Q: What does LDA give for Ni₁₂Ge₂AlSi (space group I4/mmm, no. 139) (remark: doubtful: it includes the strain energy of another functional's geometry)?
A: The formation enthalpy is -0.36 eV atom⁻¹.